DFT results

DFT (PBEsol) predicts that Al4 As4 In1 P1 in R3m, no. 160 (under uniaxial strain of +1.5% in the [0001] direction, other dimensions fixed) has an energy relative to the unstrained structure of 2.226 meV atom⁻¹ and a tension-positive uniaxial stress of 2.021 GPa. TM predicts that B2 Co3 Y1 in P6/mmm, no. 191 (at a pressure of 5 GPa) has a mean density of states in a window of roughly ±0.2 eV centred on E<sub>F</sub> of 0.530 states/eV per atom. rVV10 gives Mo2 Re1 Te8 Ti1 in Pmm2, no. 25 a mean density of states in a window of roughly ±0.4 eV centred on E<sub>F</sub> of 0.609 states/eV per atom, a spin polarization near E<sub>F</sub> of 2.39 %, a Hill shear modulus of 21.36 GPa, a Young's modulus E in the Hill approximation of 54.14 GPa, a maximum atom-resolved spin moment of 0.197 μ_B and a Poisson's ratio ν<sub>H</sub> in the Hill approximation of 0.268. optB88-vdW gives Ga1 Hf3 Rh6 Zn2 in Immm, no. 71 (at a pressure of 15 GPa) a mean density of states in a window of roughly ±0.4 eV centred on E<sub>F</sub> of 0.438 states/eV per atom. DFT (PBEsol) predicts that B6 Hf2 Ti1 in P6/mmm, no. 191 has an average volume per atom of 9.3 Å³ per atom. r2SCAN+SOC gives Cu2 Ru1 in Cmcm, no. 63 a theoretical electronic band gap of 0.00 eV. SCAN+rVV10 gives Co1 Ni1 Pt2 Si2 in R3m, no. 160 (-0.75% (0001) biaxial strain) an average volume per atom of 13.2 Å³ per atom. SOGGA gives Cu1 Ga1 Ir1 Pd1 in F-43m, no. 216 (+1% (001) biaxial strain) a mean density of states in a window of roughly ±0.2 eV centred on E<sub>F</sub> of 0.353 states/eV per atom, a ⟨v<sub>F</sub>⟩ of 5.631 10⁵ m/s, an energy relative to the unstrained structure of 1.437 meV atom⁻¹ and a half-trace of the in-plane stress tensor (compression negative) of 1.933 GPa. DFT (PBEsol) predicts that Ga4 N5 Sc1 in I-4m2, no. 119 has a Debye characteristic temperature from elastic data of 537.9 K. r2SCAN meta-GGA predicts that Au1 Ba2 Cl1 O2 in R-3m, no. 166 (-1% (11-20) biaxial strain) has an average volume per atom of 25.8 Å³ per atom. HSE06 hybrid DFT gives Cu3 Hg2 Pd1 in P-3m1, no. 164 a mean density of states in a window of roughly ±0.2 eV centred on E<sub>F</sub> of 0.245 states/eV per atom. DFT (PBEsol) gives Ga2Al3As5 in Cm (at 4 GPa) an average volume per atom of 21.7 Å³ per atom. r2SCAN meta-GGA predicts that Cd1 Hg1 Se4 Zn2 in I-4, no. 82 has an average volume per atom of 25.7 Å³ per atom. r2SCAN meta-GGA gives Co7 Ni1 Ti4 in P2/m, no. 10 (at a pressure of 10 GPa) an a of 4.590 Å, a unit-cell edge length b of 4.600 Å, a c of 6.497 Å, a theoretical density of 8.022 g/cm³, an average nearest-neighbour interatomic distance of 2.419 Å and a smallest first-neighbour distance of titanium of 2.680 Å. DFT (PBEsol) predicts that Zr2PtAu in P4/mmm has a theoretical density of 13.03 g/cm³, an average nearest-neighbour interatomic distance of 2.925 Å, an a of 4.290 Å, a c of 3.977 Å and a ⟨d<sub>NN</sub>⟩ (Pt site, 12-fold coordination) of 2.961 Å. RPA@r2SCAN gives Fe2 Mn1 Ru1 in I4/mmm, no. 139 (remark: doubtful: it includes the strain energy of another functional's geometry) an E<sub>form</sub> of 0.17 eV/atom. DFT (PBEsol) predicts that Hf1 S7 Se1 Sn3 in R3m, no. 160 has an E<sub>form</sub> of -0.67 eV/atom. MS0 predicts that Cu2MnTiS2Se2 in Fmm2 (remark: not the ground state) has a maximum atom-resolved spin moment of 4.385 μ_B. PET-OMat-S (machine-learned potential) predicts that B1 Pt1 in P6<sub>3</sub>/mmc, no. 194 (remark: without LO-TO splitting) has a maximum zone-center phonon frequency (no LO-TO splitting) of 793 cm⁻¹. PET-MAD-S 1.6 (machine-learned potential) gives Co1 La1 O6 Po1 in P312, no. 149 (remark: without LO-TO splitting) a maximum zone-center phonon frequency (no LO-TO splitting) of 648 cm⁻¹. MVS predicts that As1 Ca1 Cl1 Mg3 Se2 in Immm, no. 71 has an average electron effective mass of 0.36 m₀. HSE06 hybrid DFT predicts that Mo1 Nb1 Ti1 Zn1 in P4mm, no. 99 (-3% [001] uniaxial strain) (remark: without LO-TO splitting) has a maximum zone-center phonon frequency (no LO-TO splitting) of 301 cm⁻¹. DFT (PBEsol) gives Cu1 Fr1 S1 in Cmcm, no. 63 an incompressibility of 18 GPa. r2SCAN meta-GGA gives H6 In2 Ra1 in R3m, no. 160 (remark: without LO-TO splitting) a maximum zone-center phonon frequency (no LO-TO splitting) of 1674 cm⁻¹.